First-principles data

MnTiO4 (I41/a) by r2SCAN+U (remark: the magnetic order is undecided) => magnetic moment per atom 0.0 μB/atom
Cs<sub>2</sub>CrF<sub>4</sub> (P4/mmm, #123) by r2SCAN+U => magnetic moment per atom 0.0 μB/atom